{"compound": "Al-site W in the Σ5 (310)/[001] symmetric tilt GB of NiAl with the CsCl structure", "system": "1.29 solutes per nm² of boundary", "method": "GGA-PBEsol", "remark": "not checked against measurements", "most-stable-site segregation energy, bulk NiAl same-site reference, negative when bound [eV]": -0.36}
{"compound": "gaseous SiHF2", "system": "name: difluorosilyl radical", "method": "r2SCAN-D4//ωB97X-D3(BJ)", "adiabatic ionisation energy [eV]": 8.54}
{"compound": "indium gallium zinc oxide (InGaZnO₄)", "space_group": "P2/m", "system": "Pt_{Ga}, Ga and Zn ordered in rows, charge -1, atom: O with 1 Ga at 1.81 Å, 2 Zn at 1.98 to 2.23 Å and 1 Pt at 2.03 Å, 2.0 Å from the defect", "method": "r2SCAN ΔSCF", "remark": "such values missed their lab check", "O 1s BE shift referenced to the same crystallographic site in the pristine host [eV]": -0.62, "O 1s XPS chemical shift vs. the mean of all oxygen sites in the defect-free crystal [eV]": -0.35, "initial-state contribution to the O 1s core-level shift relative to the same site in the perfect crystal [eV]": -0.41, "final-state contribution to the O 1s core-level shift relative to the same site in the perfect crystal [eV]": -0.21}
{"compound": "H-covered Si(001)-2×1, with one C atom just under the site", "system": "reaction Si3H8(g) + H* → SiH3* + Si2H6(g) (exchange with a surface group; the molecule's Si atom gives one of its own H atoms to the leaving group, and takes the surface's) at a surface Si atom, 2.36 nm² cell", "method": "r2SCAN+rVV10", "remark": "the saddle covers only part of the step", "lower bound on the magnitude of the imaginary frequency at the transition state [1/cm]": 419}
{"compound": "the reaction CH2N* → CH2* + N* on Al/Co-terminated CoAl(110)", "method": "rev-vdW-DF2", "remark": "not checked against measurements", "reaction energy relative to isolated adsorbed species, without coadsorbate interactions [eV]": 0.30}
{"compound": "gas-phase dissociation Ru(chd)⁻ → Ru⁻ + chd", "system": "chd: 1,3-cyclohexadiene", "method": "ωB97M-V//ωB97X-D3(BJ)", "remark": "not checked against measurements; an atom's spin-orbit lowering may be too small", "ΔE of dissociation at 0 K [eV]": 1.59}
{"compound": "hydroxylated α-Al₂O₃(0001) surface with 15.3 bridging OH groups per nm²", "system": "Al atom (in C3H8AlO2; bonded to 2 O, and to 3 O of the surface) of the adsorbed product of the step O-AlMe(OiPr)* + H2O → O-Al(OH)(OiPr)* + CH4 (earlier: AlMe2(OiPr) monomer binds at O-H and loses Me as CH4), coverage = 0.73/nm2", "method": "HSE06 ΔSCF on r2SCAN+rVV10 geometries", "remark": "not checked against measurements; the product may have lower forms", "E_B(Al 2p3/2) − E_B(Al 2p3/2 of gaseous AlMe2(OiPr), site bonded to O and 2 C) [eV]": -1.75}
{"compound": "Ir(111) with one fcc-bound O atom per four top-layer Ir atoms (2×2 periodicity)", "system": "surface Ir atom (bonded to O and 9 Ir, and to O of the adsorbate; 1.2 Å below the adsorbate-free surface's top heavy atom; one of 4 alike) beside reacted O3 (split into O2 (on Ir) and O (on Ir)), coverage = 0.98/nm2", "method": "r2SCAN+rVV10", "remark": "other products may be lower", "Ir-O bond distance [angstrom]": 2.05, "smallest bond length d(Ir–Ir) [angstrom]": 2.64, "Ir-Ir bond length (max) [angstrom]": 2.87, "distance from surface Ir to the bonded O atom of the adsorbate [angstrom]": 2.04}